{"formula": "Pb2HfSnO6", "sg": "P4/mmm", "xc": "r2SCAN+rVV10", "remark": "doubtful", "mh* (harmonic average over directions) [m_e]": 1.596}
{"formula": "AlB5N6", "sg": "P-62m", "xc": "LDA", "mh* (harmonic average over directions) [m_e]": 0.878}